| Compound | Space group | Theory | Calculated direct gap E$_g$,dir [eV] |
|---|---|---|---|
| La$_2$S$_2$Te | P$\bar{3}$m1, trigonal | HSEsol | 3.002 |